{"compound": "Ti3Nb3C4Si2", "space_group": "P3m1", "method": "DFT (PBEsol)", "density of states within about 0.4 eV of the Fermi energy [states/eV per atom]": 0.365, "arithmetic mean of the Voigt and Reuss shear moduli [GPa]": 139.3, "Young's modulus E in the Hill approximation [GPa]": 344.1, "single-crystal elastic constant C11 [GPa]": 378.6, "single-crystal elastic constant C12 [GPa]": 111.7, "single-crystal elastic constant C13 [GPa]": 156.1}
{"compound": "Ti3MoS2Se6", "space_group": "Pmm2", "method": "SCAN+rVV10", "density of states within about 0.4 eV of the Fermi energy [states/eV per atom]": 0.369}